Simulation summary

## Cs5AgCl4 (space group I4/mmm)
PET-MAD-S 1.6 (machine-learned potential) results
remark: without LO-TO splitting
ω_max(Γ): 140 1/cm